{"compound": "S6Se4Sn4Zr", "space_group": "P3m1, no. 156", "system": "N_S (site 4 of 6), site fraction 1/18", "method": "r²SCAN+D3(BJ)", "calculated largest energy gap near the Fermi level [eV]": 0.658, "calculated energy gap between occupied and unoccupied states [eV]": 0.658}